Simulation summary

orthorhombic Mg2ZnCu2O5 (#44) by HSE06 (remark: doubtful) → calculated band gap 1.8 eV
cubic TiCo4Au (#216) by PBEsol+SOC (remark: doubtful) → calculated band gap 0.0 eV
Heusler HfRu2Sn (#225) by optPBE-vdW → calculated band gap 0.0 eV
tetragonal AgIn3As2Se2 (#115) by r2SCAN+SOC → calculated band gap 0.0 eV